Task: estimate the DFT (PBEsol) result for lead cadmium sulfide (PbCd7S8) in Amm2.
Answer: shear modulus (Hill average) 10.59 GPa, Young's modulus (Hill average) 29.92 GPa and Poisson's ratio (Hill average) 0.413

Task: estimate the DFT (r2SCAN) result for cadmium at the gold position in Yb-Au compound YbAu4 in C2/m (1 out of 24).
Answer: substitution energy -0.01 eV

Q: What does LAK give for Li8O2BrCl3 in Amm2 (remark: doubtful)?
A: The hole mass (harmonic mean over directions) is 2.172 m_e.

Q: What does CHGNet 0.3.0 (machine-learned potential) give for a (001) slab of Y-Ir compound Y5Ir2 in C2/c (7.1 Å thick film)?
A: The surface energy is 0.84 J/m².

Task: estimate the DFT (PBEsol) result for thallium copper hafnium sulfide (TlCuHfS3) in Cmcm.
Answer: formation energy -1.04 eV per atom

Q: What does DFT (r2SCAN) give for IrPd8 in I4/mmm?
A: The lattice constant a is 8.280 Å, the lattice constant c is 3.905 Å, the density is 12.95 g/cm³, the mean distance to the nearest neighbour is 2.736 Å and the shortest distance between two atoms is 2.728 Å.

Task: estimate the rev-vdW-DF2 result for Sc3Pt2Ag3 in P-62m (remark: doubtful: it includes the strain energy of another functional's geometry).
Answer: formation energy -0.74 eV per atom

Q: What does DFT (r2SCAN) give for a (110) slab of Sr-Ca-Zn compound Sr3CaZn2 in P4/mmm (5.5 Å thick film)?
A: The work function is 2.62 eV.